First-principles data

LuB2C2 (P4/mbm) by r2SCAN, from the optical spectrum => free-carrier plasma frequency ω_p 5.31 eV
CaAu3Ge (P4/nmm) by r2SCAN, from the optical spectrum => free-carrier plasma frequency ω_p 4.75 eV
L12 YPd3 by r2SCAN, from the optical spectrum => free-carrier plasma frequency ω_p 4.73 eV
S2 Se1 Zr2 (No. 12) by r2SCAN, from the optical spectrum => free-carrier plasma frequency ω_p 3.64 eV
LiMgIn2 (P4/mmm), wavelength: 225, thickness: 10 by r2SCAN, from the optical spectrum => free-carrier plasma frequency ω_p 8.16 eV
Ca3 Pt1 (No. 63) by r2SCAN, from the optical spectrum => free-carrier plasma frequency ω_p 2.67 eV
niobium ditelluride (No. 227) by r2SCAN+rVV10, from the optical spectrum => free-carrier plasma frequency ω_p 3.00 eV
Al1 Pt1 Zr1 (No. 62) by r2SCAN, from the optical spectrum => free-carrier plasma frequency ω_p 3.56 eV
BiTaS2 (P-6m2), wavelength: 633, thickness: 10 by r2SCAN+rVV10, from the optical spectrum => free-carrier plasma frequency ω_p 5.39 eV
1T-tantalum carbosulfide (No. 164) by r2SCAN, from the optical spectrum => free-carrier plasma frequency ω_p 4.14 eV
Be2 Cu1 (No. 227) by r2SCAN, from the optical spectrum => free-carrier plasma frequency ω_p 5.89 eV
Ba1 Bi1 Pt1 (No. 187), wavelength: 633, thickness: 10 by PBEsol, from the optical spectrum => free-carrier plasma frequency ω_p 3.79 eV
In1 Na2 Sn1 (No. 164) by r2SCAN+rVV10, from the optical spectrum => free-carrier plasma frequency ω_p 1.91 eV
Ca1 Co2 Si2 (No. 139) by r2SCAN, from the optical spectrum => free-carrier plasma frequency ω_p 4.13 eV
Hg1 In4 Pd5 (No. 166) by r2SCAN, from the optical spectrum => free-carrier plasma frequency ω_p 7.47 eV
Ca1 Li1 Tl1 (No. 62) by r2SCAN, from the optical spectrum => free-carrier plasma frequency ω_p 3.61 eV
niobium tetratelluride (No. 124) by r2SCAN+rVV10, from the optical spectrum => free-carrier plasma frequency ω_p 2.36 eV
Ga1 Li2 Zn1 (No. 216), wavelength: 555, thickness: 10 by PBEsol, from the optical spectrum => free-carrier plasma frequency ω_p 7.31 eV
Mg3 Sn1 (No. 139), wavelength: 180, thickness: 10 by PBE, from the optical spectrum => free-carrier plasma frequency ω_p 6.10 eV
ZrRe (Pm-3m) by r2SCAN+rVV10, from the optical spectrum => free-carrier plasma frequency ω_p 7.86 eV
N1 Sr2 Tl1 (No. 63), wavelength: 633, thickness: 10 by r2SCAN, from the optical spectrum => free-carrier plasma frequency ω_p 2.75 eV
dibarium nitride (No. 166) by r2SCAN+rVV10, from the optical spectrum => free-carrier plasma frequency ω_p 2.15 eV
SnSbTe (P4/nmm) by r2SCAN, from the optical spectrum => free-carrier plasma frequency ω_p 3.38 eV
ordered MgHf0.75Ti0.25Rh2 (No. 221), wavelength: 633, thickness: 10 by PBEsol, from the optical spectrum => free-carrier plasma frequency ω_p 2.89 eV